Simulation summary

compound  space group  system  method  enthalpy of formation [eV/atom]
Er2Cu11Ga6  R-3m  -  r²SCAN  -0.28
Hf2Au  I4/mmm  -  r²SCAN  -0.46
ordered TaTe0.5S1.5  P3m1  -  r²SCAN  -0.97
Ca2VO4Br  Pbcm  -  r²SCAN  -3.00
SrIn2As2  P63/mmc  -  r2SCAN+rVV10  -0.80
Sc2Au2Sn  P4/mbm  -  r2SCAN+rVV10  -0.81
Sc5Co2In4  Pbam  -  r2SCAN+rVV10  -0.50
Ba4Mg(CN2)4F2  P21/c  -  HSE  -1.29
Zr3NiAs2  Pnma  -  r²SCAN  -1.05
Bi6SbO12  R-3  -  GGA-PBEsol  -1.26
Sr8CaAu6  R-3  no spin  r²SCAN  -0.70
Hf2N2S  P-3m1  -  r²SCAN  -1.98
Th3CoSi2  Pnma  -  r²SCAN  -0.61
CuInGeS4  I-4  -  HSE06+D3  -0.53
LaOSe  Cmce  -  HSE  -2.73
Hf2Ta2VAlC4  P63/mmc  -  r²SCAN  -0.68